Computed values

[r²SCAN] Ge2In3RuY3 (P-62m), (10-10)-oriented surface, film thickness 12.5 Å: mean distance to the nearest neighbour = 2.834 Å, distance between the film's outermost nuclei = 11.03 Å, shortest distance between two atoms = 2.772 Å
[r2SCAN+D3(BJ)] Bi3S4 (R-3m), two-dimensional structure, 1 ML: mean distance to the nearest neighbour = 2.780 Å, height between the outermost atoms = 9.439 Å, lattice constant a = 4.171 Å
[r²SCAN] La7Sr (Immm), (100)-oriented surface, film thickness 7.4 Å: mean distance to the nearest neighbour = 3.572 Å, distance between the film's outermost nuclei = 6.259 Å, shortest distance between two atoms = 3.434 Å
[r²SCAN] AgInSn3 (C2/m), (100)-oriented surface, film thickness 9.2 Å: mean distance to the nearest neighbour = 2.869 Å, distance between the film's outermost nuclei = 7.915 Å, shortest distance between two atoms = 2.838 Å